Computed values

With PBE, we obtain for Cr3KS5 (space group No. 12) a D_calc of 3.46 g/cm³, a decomposition energy ΔEd (compound minus competing phases) of 19 meV per atom and an atomisation energy per atom of 4.02 eV atom⁻¹. Calculations on As2Fe4Zr (space group No. 136) with r2SCAN yield a D_calc of 7.81 g/cm³, a decomposition energy ΔEd (compound minus competing phases) of 71 meV per atom, an atomisation energy per atom of 4.65 eV atom⁻¹ and a DOS at EF of 0.57 per eV per atom.